wurtzite AlN in P63mc, Ca on Al's site next to Zn on Al's site, charge 0, spin 1, about C1 symmetry, nucleus: Ca with 5 N at 2.17 to 2.82 Å, part of the defect, 2.23 Å from the atom with the most spin; HSE06 (remark: the isotropic part lacks core polarization); ⁴³Ca principal hyperfine constant A_1 (smallest in magnitude) -11.8 MHz; intermediate-magnitude principal value of the ⁴³Ca hyperfine tensor -17.5 MHz; largest-magnitude principal value of the ⁴³Ca hyperfine tensor -25.0 MHz
wurtzite GaN in P63mc, Ca on Ga's site next to Ca on Ga's site, charge -1, spin 1/2, about Cs symmetry, nucleus: Ca with 4 N at 2.20 to 2.24 Å, part of the defect, 2.24 Å from the atom with the most spin; HSE06 (remark: the isotropic part lacks core polarization); ⁴³Ca principal hyperfine constant A_1 (smallest in magnitude) -11.6 MHz; intermediate-magnitude principal value of the ⁴³Ca hyperfine tensor -11.8 MHz; largest-magnitude principal value of the ⁴³Ca hyperfine tensor -29.3 MHz